## ordered Zn₀.₅Cd₀.₅Se₀.₅Te₀.₅ (space group Pmm2), SL with (m, n) = (3, 3)
PBEsol results
avg. distance from Zn to its 4 NNs: 2.556 Å

## ordered Mg₀.₅Zn₀.₅SnSe₂ (space group Pm), SL with (m, n) = (2, 2)
PBEsol results
avg. distance from Zn to its 4 NNs: 2.485 Å
avg. distance from Mg to its 4 NNs: 2.586 Å

## ordered Cd₀.₅Mg₀.₂₅Zn₀.₂₅Se₀.₂₅Te₀.₇₅ (space group Pm), SL with (m, n) = (1, 1)
PBE results
avg. distance from Zn to its 4 NNs: 2.652 Å
avg. distance from Mg to its 4 NNs: 2.764 Å

## ZnSnSe₂ (space group Pm)
PBEsol results
avg. distance from Zn to its 4 NNs: 2.478 Å